{"formula": "Ti2GeO2", "sg": "#62", "xc": "r2SCAN", "density [g/cm³]": 5.52, "energy above competing phases [meV/atom]": 299, "cohesive energy [eV/atom]": 5.78, "states at Fermi level [per eV per atom]": 0.38}
{"formula": "ScMnInBi3", "sg": "#127", "xc": "r2SCAN+rVV10", "density [g/cm³]": 9.16, "energy above competing phases [meV/atom]": 77, "cohesive energy [eV/atom]": 3.23, "states at Fermi level [per eV per atom]": 0.30}